{"formula": "Si(001)-(2×1) with all other surface sites capped by H", "case": "reaction GaCl3(g) → GaCl2* + Cl* (dissociative adsorption) at neighbouring atoms of two dimers in one row (bare Si and bare Si), slab model with a 2.36 nm² lateral cell", "xc": "r²SCAN+rVV10", "d_Ga-Si (new bond, final state) [angstrom]": 2.38, "d_Cl-Si (new bond, final state) [angstrom]": 2.11}
{"formula": "wurtzite Al0.75Sc0.25N in which Mg replaces 18.8% of the cations and 6.25% of the N sites are left vacant for charge compensation", "case": "zero stress, one Al27Sc12Mg9N45 special quasirandom structure (SQS), single-domain", "xc": "r²SCAN+rVV10", "remark": "not checked against measurements", "piezoelectric constant e33 [C/m2]": 3.74, "piezoelectric constant e31 [C/m2]": -0.74, "piezoelectric constant e15 [C/m2]": -0.17, "substrate-clamped piezoelectric coefficient (e31,f) [C/m2]": -6.23}
{"formula": "a-InGaZnO4 (low density, 5.24 g/cc)", "case": "O atom (bonded to 2 In, 1 Ga and 1 Zn at 1.83 to 2.54 Å), quenched structure 5, no defects", "xc": "r²SCAN with semicore states", "remark": "such values missed their lab check; a learned potential made the glass; the sign means little, as η is near 1", "C_Q(¹⁷O) [MHz]": -2.14}
{"formula": "single Cr atom on freestanding 1H-phase WSe2 monolayer with two Se vacancies on opposite faces at nearest sites", "case": "TS for passing through the sheet", "xc": "r²SCAN+rVV10", "remark": "the top is a crossing of two electronic states", "vertical distance from the sheet midplane [angstrom]": 0.41, "Bader charge of Cr [e]": 0.27, "Hirshfeld magnetic moment of Cr [Bohr magnetons]": 1.66, "total spin moment of the cell [Bohr magnetons]": 2, "shortest Cr-W distance [angstrom]": 2.19, "shortest Cr-Se distance [angstrom]": 2.66}
{"formula": "dissociation of adsorbed H2O into adsorbed OH and H on O-precovered Rh(111) (7.9 O atoms per nm²)", "case": "slab area 1.01 × 10⁻¹⁴ cm² per cell", "xc": "RPBE//rev-vdW-DF2", "remark": "the layer rearranges into a higher form than its reference, and a lower one may exist; the barrier may be too high, as the path starts above the reactants' lowest state; the search may have missed a lower arrangement of the layer", "transition-state energy relative to the adsorbed reactant [eV]": 2.12, "reverse activation barrier from the separately adsorbed products [eV]": 0.90}
{"formula": "a free-standing (100) film of 6 cation layers cut from polar orthorhombic (Pca21) HfO2", "case": "polar axis c, with 3 H2O taken up on each face per 25 Å² cell", "xc": "LDA on r²SCAN+rVV10 geometries", "remark": "not checked against measurements", "E − E_ref (ref.: bulk monoclinic P21/c with isolated H2O at 0 K) [meV per cation]": -239.8, "parent bulk phase energy with the monoclinic (P21/c) bulk set to zero [meV per cation]": 48.6}
{"formula": "α-cristobalite-type SiO2(101) with a surface NH2 concentration of 4.9 × 10¹⁸ m⁻²", "case": "surface Si atom (bonded to 3 O and N; 1.5 Å below the surface's top heavy atom; one of 4 alike)", "xc": "r²SCAN ΔSCF on r²SCAN+rVV10 geometries", "remark": "its lab check passed, but had no case like this; one of several forms of this termination; the surface is metastable, as it has a lower form", "Si 2p3/2 core-electron binding energy (CEBE) relative to vacuum after calibration to a single measured line [eV]": 106.83, "Si 2p3/2 CLS relative to the substrate component [eV]": -0.19, "Si 2p3/2 CLS in the initial-state approximation, relative to the substrate peak [eV]": -0.22, "final-state component of the Si 2p3/2 CLS (referenced to the substrate line) [eV]": 0.03}
{"formula": "dissociation of adsorbed SiClOC(CH3)(CHC(CH3)(O)) into adsorbed SiOC(CH3)(CHC(CH3)(O)) and an adsorbed Cl atom on the Ni/Si-terminated (111) surface of NiSi", "xc": "r²SCAN+rVV10//rev-vdW-DF2", "remark": "not checked against measurements; the surface itself rearranges", "ΔE of reaction with adsorbates at infinite separation [eV]": -0.32}
{"formula": "non-crystalline In–Ga–Zn oxide with [In]:[Ga]:[Zn] = 1:1:4", "case": "O atom (bonded to 1 In, 1 Ga and 2 Zn at 1.81 to 2.44 Å), quenched structure 3, no defects", "xc": "LAK on r²SCAN geometries", "remark": "such values missed their lab check; a learned potential made the glass", "C_Q(¹⁷O) [MHz]": 3.47}
{"formula": "Y3Cu4Ge4", "sg": "Immm", "case": "r²SCAN geometry, a < b < c setting", "xc": "DFT-r2SCAN", "ρ₀λ product along a (constant mean free path approximation) [×10⁻¹⁶ Ω m²]": 21.8, "ρ₀λ product along b (constant mean free path approximation) [×10⁻¹⁶ Ω m²]": 32.2, "(ρ₀λ)_c, constant mean free path [×10⁻¹⁶ Ω m²]": 46.0, "constant-mean-free-path ρλ (harmonic mean over the three principal axes) [×10⁻¹⁶ Ω m²]": 30.4}
{"formula": "gaseous Al2(C4H10NO)2(Me)4 in the saturated vapor over solid Al2(C4H10NO)2(Me)4 (C4H10NO has SMILES CNCCC[O-])", "case": "molecular solid, space group: P21/c, formula units per primitive cell: 2", "xc": "r²SCAN+rVV10//rev-vdW-DF2", "remark": "the same calculation in rev-vdW-DF2 missed its lab check on differences between like compounds; melting and decomposition are ignored", "yi at T_sat(1 Torr)": 0.28}
{"formula": "bare ruthenium(0001)", "case": "reaction [I]* + Hf(NMe2)4 → NMe2* + [I]Hf(NMe2)3 (Hf(NMe2)4 = tetrakis(dimethylamido)hafnium) at a full inhibitor layer of iodoethane (bound by EtI → C2H4* + I* + ½ H2; 2.5 per nm²), 1.57 nm² of surface per supercell", "xc": "rev-vdW-DF2//r²SCAN+rVV10", "remark": "not checked against measurements; from a constrained structure, not a true saddle; the products lie above the transition state", "ΔE‡ relative to the separated reactants [eV]": 1.09}
{"formula": "bare molybdenum(110)", "case": "MoO2Cl2 adsorbed on a full inhibitor layer of hexanethiol (bound by HexSH → C6H13* + S* + ½ H2; 2.6 per nm²), less one molecule per cell,, surface cell area 1.54 nm², p = 10 Pa", "xc": "transition-state theory on rev-vdW-DF2//r²SCAN+rVV10", "remark": "not checked against measurements; the inhibitors move aside, over an unknown barrier; with estimated vibrations", "log10 of the equilibrium fractional coverage by the intact molecule at 400 °C, ignoring reactions": 0.0}
{"formula": "amorphous Si3N4 with 4.3 NH2 and 4.3 NH per 100 Å² of surface", "case": "reaction [C5H7O2]* + Hf(OiPr)4 → OiPr* + [C5H7O2]Hf(OiPr)3 (Hf(OiPr)4 = tetraisopropoxohafnium) at a full inhibitor layer of acetylacetone (enol) (bound by Hacac + NH2* → C5H7O2* + NH3; 3.4 per nm²), less one molecule per cell,, surface cell area 1.16 nm², p = 10 Pa", "xc": "transition-state theory on optB88-vdW//r²SCAN+rVV10", "remark": "not checked against measurements; crowded by its periodic images; its edge-sharing tetrahedra may be unusually reactive; one patch of a glass that a learned potential made; the slab has a lower form; with estimated vibrations", "log10(k/s⁻¹) from the adsorbed state at 250 °C": -14.8}
{"formula": "W(110) surface carrying 7.1 adsorbed oxygen atoms per nm², with no termination before adsorption", "case": "reaction H2O(g) → O(surface) + H2(g), periodic surface cell, 0.85 nm² in area", "xc": "r²SCAN+rVV10", "remark": "this method missed its lab check", "mean energy change of the reaction on going from zero to this coverage [eV]": -2.05}
{"formula": "hydroxylated α-Al2O3(0001) with a bridging OH density of 15.3 nm⁻²", "case": "band of the bend of OH bonded to Mo (mixed with the Mo-O stretch of O bonded to Al and Mo; one mode per cell) at the reacting site after the step O-MoF5* + H2O → O-MoF4(OH)* + HF (earlier: MoF6 binds at O-H and loses F as HF), computational cell 1.4 nm² in area", "xc": "DFT-PBEsol", "remark": "not checked against measurements; the product may have lower forms; rough, from few k-points", "IIR per cell (in-plane, x + y) [km/mol]": 170}